First-principles data

When Sn2Si5Ge7 in Imm2 (Imm2 order with 43% unlike pairs) is calculated with DFT (PBEsol), the ΔE relative to the Imm2 ordered structure (29% unlike pairs) is 0.624 meV atom⁻¹.
When Hg5S2Se2Te in C222 is calculated with DFT (PBEsol), the ΔE relative to the Imm2 ordered structure (29% unlike pairs) is -0.092 meV atom⁻¹.